At the DD-PBE0 on HSE06 geometries level, a defect pair of a substitutional boron impurity at the aluminum site and interstitial nitrogen in wurtzite AlN (space group P6_3mc) (charge +1, spin 1, about Cs symmetry) (remark: such values missed their lab check; the ground state is unsure; not corrected for spin contamination; values under 150 MHz may be the supercell's) shows a spin-spin contribution to the zero-field splitting D of 16899 MHz and an absolute value of the rhombic ZFS parameter E (spin-spin part) of 134 MHz.

At the optB88-vdW//rev-vdW-DF2 level, the reaction Ir(acac)(CO)2* → Ir(acac)(CO)* + CO* on Ir(211) precovered with 1.6 acac per nm² (1.82 nm² cell, acac: acetylacetonate) (remark: the same calculation in rev-vdW-DF2 missed its lab check on clean surfaces' barriers; the layer has a lower arrangement that the search missed; the layer rearranges into a higher form than its reference, and a lower one may exist; the search may have missed a lower arrangement of the layer; the top lies below the separated reactants or products) shows an apparent activation barrier, referenced to the gas-phase reactant of -3.48 eV and a transition-state destabilization relative to the clean surface, both energies referenced to the gas (positive = less stable) of 0.76 eV.

At the HSE06-D3(BJ)//r2SCAN+rVV10 level, the reaction GeH4(g) + NH2* → NH(GeH3)* + H2(g) (exchange with a surface group; the two bonds swap partners) at a surface Ga atom on otherwise unpassivated GaN(10-10) surface (a neighbouring N bears H, 1.32 nm² cell) (remark: not checked against measurements) shows an adsorption energy prior to reaction, negative for binding of -0.61 eV, an energy change on going from the separated reactants to the separated products of -0.27 eV, an E(adsorbed products) − E(separated reactants), before desorption of -0.46 eV and an energy required to desorb the gaseous product of 0.19 eV.

At the harmonic transition-state theory on optB88-vdW//rev-vdW-DF2 level, H2O2* dissociation to 2 OH* on Rh(111) pre-covered with 6.0 Cl atoms/nm² (1.01 nm² cell) (remark: the same calculation in rev-vdW-DF2 missed its lab check on clean surfaces' barriers; the saddle has no imaginary mode on a rigid slab; any barrier to entering the layer is left out; the saddle is mainly another motion than the bond's breaking) shows a log10 γ (reaction probability per gas-phase collision with the surface, no blocking by the layer, 300 °C) of 0.0.

According to r2SCAN ΔSCF on r2SCAN+rVV10 geometries, a C atom (bonded to O and 2 C; one of 2 alike) of intact adsorbed acetylacetone (enol) on fluorinated monoclinic HfO2(001), with 7.6 bridging F per nm² (coverage 0.95 per nm²) (remark: its lab check passed, but had no case like this; one of several forms of this termination; the surface is metastable, as it has a lower form; less sure, as electrons probably drifted into a level that the hole pulls down) has a binding energy Eb of the carbon 1s level with respect to the vacuum level of the surface without adsorbates (calibrated to one measured line) of 293.51 eV.

At the harmonic transition-state theory on r2SCAN+rVV10//rev-vdW-DF2 level, the decomposition of surface-bound CH3CCH2N(CH3)CH3 to surface-bound N(CH3)2 and CH3CCH2 on aluminum-terminated NiAl(100) (remark: the same calculation in rev-vdW-DF2 missed its lab check on barriers) shows a log10 of the forward rate constant in s⁻¹ at 200 °C of 7.6, a log10 of the forward rate constant in s⁻¹ at 300 °C of 9.0, a log10 of the forward rate constant in s⁻¹ at 400 °C of 10.0 and a log10(k_rev/s⁻¹) at 300 °C, per site at unit coverages of 0.2.

According to DD-PBE0 on HSE06 geometries, a defect pair of a substitutional aluminum impurity at the zirconium site and an oxygen vacancy in monoclinic ZrO2 (charge 0, spin 1/2, on the O site with 3 Zr at a mean 2.09 Å, about C1 symmetry, nucleus: Zr with 7 O at 2.07 to 2.29 Å, 3.4 Å from the atom with the most spin) (remark: hardly checked against measurements for such a metal; the orbital term is left out, and may be large; the isotropic part lacks core polarization) has a ⁹¹Zr dipolar hyperfine term T (A∥ = a_iso + 2T) of 0.47 MHz.

At the r2SCAN+rVV10 level, the reaction AsH3(g) → AsH2* + H* (dissociative adsorption; AsH2 goes to the Ga atom and H to the As atom) at two bonded surface atoms (bare Ga and bare As) on clean GaAs(110), strained by +3.0% in its plane (1.44 nm² cell) (remark: this method missed its lab check on barriers) shows an activation barrier relative to the adsorbed state of 1.10 eV, a saddle-point energy relative to the separated reactants of 0.44 eV and a reverse barrier height Eb,rev of 1.25 eV.

According to harmonic transition-state theory on rev-vdW-DF2, the surface reaction SiCl4(ads) → SiCl3(ads) + Cl(ads) on Co/Si-terminated CoSi(100) initially covered with CH2CHCH2 at 3.4 per nm² (1.17 nm² cell) (remark: this method missed its lab check on clean surfaces' barriers; the layer rearranges into a higher form than its reference, and a lower one may exist; may be too fast, as any rise to the separated fragments isn't counted) has a log10 of the forward rate constant in s⁻¹ at 200 °C of 3.0, a log10 of the forward rate constant in s⁻¹ at 300 °C of 4.7, a log10 of the forward rate constant in s⁻¹ at 400 °C of 5.9 and a log10 γ (reaction probability per gas-phase collision with the surface, no blocking by the layer, 300 °C) of -8.2.

At the RPBE on rescaled r2SCAN geometries level, He trapped at a vacancy of N in TiAlN2 (space group I4_1/amd) (He next to 2 Ti and 1 Al and 3 N, including the vacancy's formation, He taken from He gas, removed N referred to the pure element) (remark: not checked against measurements) shows an E_sol (no ZPE) of 6.90 eV and a solution energy with zero-point vibrational energy (ZPVE) evaluated at the r2SCAN level of 7.02 eV.

At the RPBE ΔSCF on r2SCAN+rVV10 geometries level, a C atom (bonded to H and 2 C, and to 2 W of the surface) of intact adsorbed ZrCp(NMe2)3 on bare W(110) (coverage 0.88 per nm²) (remark: not checked against measurements; partly dissociated, with a bond stretched by over 18%) shows a core-level C 1s binding-energy shift (relative to C bonded to H, 2 C and Zr in gaseous ZrCp(NMe2)3, after adding the adsorbate-free surface's work function) of -0.41 eV.

At the DFT (r2SCAN) level, an In atom (bonded to 6 O; 2.88 Å from the defect) at interstitial H (charge -1; as a hydroxyl; nearest metals Ga at 2.5 Å, In at 2.7 Å, In at 2.9 Å, In at 2.9 Å and In at 3.0 Å) in amorphous oxide with a metal composition of In:Ga:Zn = 3:2:1 (remark: such values missed their lab check, which had only other elements; a learned potential made the glass; it may ionize in a larger cell; metals trap two of the electrons, and in HSE06 such forms are almost never as stable as charge +1; includes a lasting rearrangement of the glass) shows a C_Q (e²qQ/h) of ¹¹⁵In of 310 MHz and an electric-field-gradient (EFG) asymmetry η of 0.10.

According to DFT (r2SCAN), Rh at the bcc Mo Σ3(110) twist grain boundary (one solute atom per 0.84 nm²) (remark: this method missed its lab check) has a solute segregation energy to the lowest-energy site from a substitutional site in bulk Mo (negative if bound) of -0.51 eV.

According to DFT (r2SCAN), O_i near the SiO2/Al0.25Ga0.75N interfaces (polar faces of Al0.25Ga0.75N) (0.5 Å into the amorphous SiO2 from interface 2, the N face, (000-1), of Al0.25Ga0.75N against SiO2, bonded to 2 Si at charge 0, bonded to 1 Ga + 1 Si at charge -2) (remark: one site in one model; the defect moves or rebonds away from this site; not converged with the cell's size; an unsure charge correction; its depth differs with its charge; the same calculation in HSE06 missed its lab check) has a thermodynamic charge transition level ε(0/-2) referenced to the Al0.25Ga0.75N valence band maximum of 1.93 eV.

At the HSE06 on r2SCAN geometries level, hexagonal GaN (P63mc) with Hf substituting for 2.78% of the Ga atoms (1.2×10²¹ cm⁻³) (periodic array of neutral dopants, at the undoped r2SCAN lattice, no spin-orbit coupling) (remark: not checked against measurements) shows a VBM energy of the doped crystal relative to the pristine VBM, after alignment at the host cores of -0.078 eV, a VBM spectral weight of 92 %, a Hf share of the VB edge of 0.4 %, a ΔEC on doping (host-core aligned) of -0.132 eV, a Bloch spectral weight of the CB edge of 99 % and a proportion of the CBM wavefunction residing on Hf of 0.7 %.

According to PBEsol on r2SCAN geometries, rhodium interstitial in amorphous As2Se3 (Fermi level at mid-gap) (remark: the same calculation in r2SCAN missed its lab check; a learned potential made the glass; no lower charge was tried; the guest binds to a flaw of the glass in some cells) has a thermodynamically stable charge state of -1 e.

According to DFT (r2SCAN), a defect pair of a substitutional chlorine impurity at the oxygen site and an oxygen vacancy in bixbyite Y2O3 (in the lowest form on its migration path) (remark: a rival form or path lies close; not checked against measurements) has a min eig(Pij), elastic dipole tensor, q = +1, EF − E_VBM = 0 (positive for expansion) of 6.7 eV, an intermediate principal double-force moment of the defect (elastic dipole, positive = expansive), charge +1, Fermi level at the top of the valence band of 12.1 eV and a maximum eigenvalue of the elastic dipole tensor Pij for q = +1 and EF = E_VBM (positive = expansive) of 20.9 eV.

At the HSE06 ΔSCF on r2SCAN geometries level, a Zn atom (neighbours O at 1.91, 1.97, 2.00 and 2.04 Å; nearest metal Zn at 2.66 Å) in amorphous InZnO_x (In/Zn = 1/5) (defect-free, quenched sample 4) (remark: not checked against measurements; a learned potential made the glass) shows a core-electron binding energy shift ΔCEBE of Zn 2p from the Zn mean in the defect-free film of -0.10 eV.

According to DFT (LDA), P21/c-phase ZrO2 with 6.25% of the cation sites taken by Y and 3.12% of the anion sites taken by Cl (stress-free, one quasi-random Zr30Y2O62Cl2 cell) has an εr^S (static, mean) of 19.8, a smallest principal component of the clamped static dielectric tensor of 16.6, an intermediate principal value of the clamped static dielectric tensor of 20.7 and an ε_max^S (static, largest principal value) of 22.1.

At the DFT (r2SCAN) level, a defect pair of a substitutional beryllium impurity at the silicon site and a substitutional chlorine impurity at the carbon site in 4H-SiC (space group P6_3mc) (4H polytype, charge -1, on the Si site with 4 C at 1.88 to 1.89 Å and the C site with 4 Si at 1.88 to 1.90 Å) (remark: such values missed their lab check) shows an initial-state chemical shift of the C 1s binding energy with respect to the defect-free host, averaged over 3 atoms located 2.3 Å from the center of the defect of -1.08 eV.

At the PBEsol on rescaled r2SCAN geometries level, a free-standing 0.75 nm thick (101) film of CuAl2 (space group I4/mcm) (12 atomic layers, both faces Al-terminated and cut 0.34 Å above the next Cu layer, with 4.3 O atoms/nm² adsorbed in an ordered layer on the top face, 300 K, current along [1-1-1]) (remark: not checked against measurements) shows a ballistic Landauer conductance per unit width at μ − EF = -0.2 eV of 5.32 G₀/nm, a ballistic Landauer conductance per unit width at μ − EF = -0.1 eV of 4.71 G₀/nm, a ballistic Landauer conductance per unit width at μ − EF = +0.1 eV of 4.61 G₀/nm and a ballistic Landauer conductance per unit width at μ − EF = +0.2 eV of 5.49 G₀/nm.

According to DFT (r2SCAN), an O atom (bonded to 2 In and 2 Ga; 3.68 Å from the defect) at interstitial H (charge +1; as a hydroxyl; nearest metals Ga at 2.4 Å, In at 2.6 Å, Ga at 3.1 Å, Ga at 3.2 Å and In at 3.2 Å) in amorphous In-Ga oxide (In:Ga = 1:2) (remark: not checked against measurements; a learned potential made the glass; includes a lasting rearrangement of the glass; without the cell's charged background, about 0.2 eV higher per unit of positive charge; with the core hole its sign may differ) has an initial-state oxygen 1s core-electron binding energy minus its mean value in the film without defects of 0.18 eV and an initial-state ΔBE(O 1s) vs. the same atom without the defect of -0.16 eV.

According to hybrid DFT (HSE06), a substitutional silver impurity at the gallium site in cubic GaP (in its lowest form at each charge) (remark: not checked against measurements) has a (-1/-2) charge transition level above the VBM at -1.5% hydrostatic volume change of 0.827 eV, a (-1/-2) charge transition level above the VBM at +1.5% hydrostatic volume change of 0.811 eV, an Ev-referenced -1/-2 charge-state transition energy at -2% biaxial strain in the (001) plane, most favourable orientation of 0.823 eV, an Ev-referenced -1/-2 charge-state transition energy at +2% biaxial strain in the (001) plane, most favourable orientation of 0.787 eV, a (-1/-2) charge transition level above the VBM at -1% strain under uniaxial stress along [110], most favorable defect orientation of 0.815 eV and a (-1/-2) charge transition level above the VBM at +1% strain under uniaxial stress along [110], most favorable defect orientation of 0.809 eV.

According to RPBE + transition-state theory with a kT/h prefactor, a Ge dangling bond back-bonded to three Ge atoms near the GeO2/Ge(001) interface (0.9 Å into the Ge from interface 1, total charge 0, reaction: Ge• + HCl → Ge-Cl + H) (remark: one path at one site in one model; an end point may not be fully relaxed; may include a change elsewhere in the stack; not checked against measurements) has a log₁₀ of the forward reaction rate (s⁻¹) including zero-point energy at 125 °C of -6.2, a log₁₀ of the forward reaction rate (s⁻¹) including zero-point energy at 400 °C of 1.8, a zero-point-corrected log10 of the reverse reaction rate in s⁻¹ at 125 °C of 9.8 and a zero-point-corrected log10 of the reverse reaction rate in s⁻¹ at 400 °C of 11.3.

At the r2SCAN+rVV10 on rescaled r2SCAN geometries level, Cl trapped at a vacancy of Hf in HfC (space group Fm-3m) (Cl next to 5 Hf and 5 C, host C displaced off the lattice sites, including the vacancy's formation, Cl taken from HCl with release of H2, removed Hf referred to the pure element) (remark: not checked against measurements) shows an E_sol (no ZPE) of 7.96 eV and a solution energy with zero-point vibrational energy (ZPVE) evaluated at the r2SCAN level of 7.96 eV.

According to G0W0@ωB97X-D3(BJ)//ωB97X-D3(BJ), gaseous ScCl2(OSiMe3) (name: dichloro(trimethylsiloxo)scandium) (remark: not checked against measurements) has an EB of occupied level 1 (numbered from the HOMO, degenerate levels grouped) of 10.9 eV, an EB of occupied level 2 (numbered from the HOMO, degenerate levels grouped) of 11.5 eV, an EB of occupied level 3 (numbered from the HOMO, degenerate levels grouped) of 11.8 eV, an EB of occupied level 4 (numbered from the HOMO, degenerate levels grouped) of 12.2 eV, an EB of occupied level 5 (numbered from the HOMO, degenerate levels grouped) of 12.7 eV and an EB of occupied level 6 (numbered from the HOMO, degenerate levels grouped) of 12.8 eV.

At the r2SCAN+rVV10//rev-vdW-DF2 level, HCHO* dissociation to HCO* + H* on Cl/Ru(0001) with 5.9 Cl atoms/nm² (1.02 nm² cell) (remark: not checked against measurements) shows an energy of reaction with all species adsorbed separately of -0.65 eV.

At the PBEsol on rescaled r2SCAN geometries level, interstitial nitrogen in VSi2 (space group P6_222) (most stable site, N next to 2 Si and 3 V, N taken from NH3 with release of H2) (remark: not checked against measurements) shows an E_sol (no ZPE) of 2.83 eV and a solution energy with zero-point vibrational energy (ZPVE) evaluated at the r2SCAN level of 2.44 eV.

According to TASK, In_Si near the a-SiO2/a-InGaZnO4 interface (5.8 Å into the amorphous SiO2 from interface 2, at a site bonded to 4 O) (remark: one site in one model; a metastable level in HSE06; involves a charge at which the stack's own anions bond to each other; not converged with the cell's size; the same calculation in HSE06 missed its lab check) has an Et − Ev (+1/0), a-InGaZnO4 of 1.04 eV.

According to PBEsol on rescaled r2SCAN geometries, an added chlorine atom in amorphous TiSi (in one cell, at the highest saddle of the easiest endless path, with nearby atoms Ti 2.27, Ti 2.32, Ti 2.34, Ti 2.51, Si 2.60 Å away, without zero-point energy) (remark: not checked against measurements; for H in metallic glasses such barriers are mostly above the measured ones; a learned potential made the glass) has a permeation activation energy EP per atom with respect to Cl2 gas of 2.28 eV.

According to ωB97M-V/SMD//B3LYP-D4, the intermediate in the aqueous oxidation of the Si-Ge bond of SiF3-Ge(SiH3)3 (a cluster model of SiGe) by HO2⁻ (3 further explicit waters, etchant at 1 mol/L, multistep oxidation; at this point: adduct) has a Wiberg bond index of the Si–Ge bond to the leaving group of 0.80, a q_IAO(central Si) of 1.73 e, a leaving-germanium IAO charge of -0.38 e and a Wiberg bond order of the new Si–O bond of 0.56.

At the hybrid DFT (HSE06) level, an As dangling bond (backed by one As, one Ga and one In) near the interface of Al2O3 on As-terminated In0.5Ga0.5As(001) (1.4 Å into the In0.5Ga0.5As from interface 2, the lower As-terminated (001) face of In0.5Ga0.5As against Al2O3, total charge 0, reaction: As-H + H2O → As-OH + H2) (remark: one path at one site in one model; an end point may not be fully relaxed; may include a change elsewhere in the stack; not checked against measurements) shows a final-state energy relative to the isolated neutral passivated site and gas-phase H2O of 0.79 eV.